DFT results

At the r2SCAN meta-GGA level, Th3Ni6H (No. 155) shows a magnetic moment of 0.00 μB/atom.

According to r2SCAN meta-GGA, HfCu4In (F-43m) has a magnetic moment of 0.00 μB/atom.